Computed values

HSE gives Sb incorporated on the Al sublattice in alpha-Al2O3 (charge -1, spin 1/2, about C3 symmetry, nucleus: Al with 6 O at 1.80 to 1.99 Å, 3.94 Å from the atom with the most spin, mean of 3 alike) (remark: the isotropic part lacks core polarization) an isotropic ²⁷Al hyperfine coupling a of 3.53 MHz and an axial ²⁷Al hyperfine coupling b (A∥ = a + 2b) of 0.48 MHz.